Simulation summary

ordered Hf0.5Zr0.5N [P4/mmm], V_N⁰ defect (next to 4 Hf and 2 Zr), 32-atom supercell at +1% (001) epitaxial strain | PBEsol | density of states within about 0.4 eV of the Fermi level: 0.338 states/eV per atom
Ge2SbAuTe5 [P3m1], Pb_Sb defect, 1-in-4 replacement | rev-vdW-DF2 | density of states within about 0.4 eV of the Fermi level: 0.510 states/eV per atom
Si3CGe2 [P3m1], Ga_Si defect (next to 3 C and 1 Ge), +2.25% biaxial strain in the (0001) plane (indexed on the ordered cell), 16.7% Ga doping | GFN1-xTB (tight binding) | density of states within about 0.4 eV of the Fermi level: 0.228 states/eV per atom
ZnCuRh4O8 [F-43m] | PBE | density of states within about 0.4 eV of the Fermi level: 0.384 states/eV per atom
ordered Sn0.5Ge0.5 [P3m1], In_Sn defect (next to 4 Sn), 1-in-12 replacement | PBEsol | density of states within about 0.4 eV of the Fermi level: 0.146 states/eV per atom
fcc ScH2 | r2SCAN | density of states within about 0.4 eV of the Fermi level: 0.225 states/eV per atom
Nb5Te4 [I4/m] | PBE | density of states within about 0.4 eV of the Fermi level: 0.594 states/eV per atom
Cs2TaCl6 [I4/mmm] | LDA (remark: doubtful: the average over energy may be far from the value at the Fermi level itself, and can even change the other way) | density of states within about 0.4 eV of the Fermi level: 0.559 states/eV per atom
AgPd2AuSn2 [P-3m1] | PBE | density of states within about 0.4 eV of the Fermi level: 0.294 states/eV per atom
Ge5Sn [P3m1], V_Ge⁰ defect (site 4 of 5), periodic cell with 24 atoms | PBEsol | density of states within about 0.4 eV of the Fermi level: 0.245 states/eV per atom
ordered TaWGe0.5Si3.5 [Cm], N_i⁰ defect, periodic cell with 36 atoms | r2SCAN | density of states within about 0.4 eV of the Fermi level: 0.239 states/eV per atom
Zr2NbMoC4 [P-1], N_C defect (next to 2 Mo, 1 Nb and 3 Zr), 1-in-16 replacement | r2SCAN | density of states within about 0.4 eV of the Fermi level: 0.322 states/eV per atom
orthorhombic SrCuO2, V_O⁰ defect (6-fold site), periodic cell with 32 atoms | PBE | density of states within about 0.4 eV of the Fermi level: 0.220 states/eV per atom
MgAg [R-3m] | PBEsol | density of states within about 0.4 eV of the Fermi level: 0.295 states/eV per atom
IrAgSi2 [Pmn21] | PW91 | density of states within about 0.4 eV of the Fermi level: 0.346 states/eV per atom
α-SnO [P4/nmm] | r²SCAN+D3(BJ) | density of states within about 0.4 eV of the Fermi level: 0.034 states/eV per atom
ordered Sn0.5Ge1.5Pb [I-4m2] | r²SCAN+SOC (remark: doubtful) | density of states within about 0.4 eV of the Fermi level: 0.113 states/eV per atom
CoNiTe2 [P-3m1], Sb_Te defect, dopant: Sb, 5.56% | PBE | density of states within about 0.4 eV of the Fermi level: 0.802 states/eV per atom
Hf2ZrN2 [R-3m], Ti_Zr defect, dopant: Ti, 25% | LDA | density of states within about 0.4 eV of the Fermi level: 0.468 states/eV per atom
pyrite-type PdSe2 | PBEsol | density of states within about 0.4 eV of the Fermi level: 0.566 states/eV per atom
NbMoS4 [P-6m2] | PBE+D3(BJ) | density of states within about 0.4 eV of the Fermi level: 0.364 states/eV per atom
Sn6C5Ge [P3m1] | r²SCAN+rVV10 | density of states within about 0.4 eV of the Fermi level: 0.165 states/eV per atom
SnPbSi6C4Ge4 [Pm] | r²SCAN+rVV10 | density of states within about 0.4 eV of the Fermi level: 0.260 states/eV per atom
WPO5 [P4/nmm] | r2SCAN (remark: doubtful) | density of states within about 0.4 eV of the Fermi level: 0.350 states/eV per atom
SiAl2 [P-3m1] | PBE | density of states within about 0.4 eV of the Fermi level: 0.434 states/eV per atom
Re2C [P63/mmc], Ag substituting for Re, 1 in 16 | r2SCAN | density of states within about 0.4 eV of the Fermi level: 0.343 states/eV per atom
Hf2Ti3CN4 [R-3m], neutral N vacancy (next to 6 Ti), 40-atom cell | PBEsol | density of states within about 0.4 eV of the Fermi level: 0.355 states/eV per atom
Li2AuAgCd4 [R3m], Li_Ag⁰ defect, periodic cell with 32 atoms | PBE | density of states within about 0.4 eV of the Fermi level: 0.316 states/eV per atom
HfZrW4 [F-43m] | PBEsol | density of states within about 0.4 eV of the Fermi level: 0.482 states/eV per atom
ordered Si1.5Ge0.5C [P3m1], As_Ge defect, 1-in-4 replacement | PBE | density of states within about 0.4 eV of the Fermi level: 0.243 states/eV per atom
PbSi5 [P3m1] | r2SCAN | density of states within about 0.4 eV of the Fermi level: 0.110 states/eV per atom
TiNbB2 [Amm2], V_B⁰ defect (site 2 of 2), periodic cell with 28 atoms | PBEsol (remark: doubtful: the average over energy may be far from the value at the Fermi level itself, and can even change the other way) | density of states within about 0.4 eV of the Fermi level: 0.470 states/eV per atom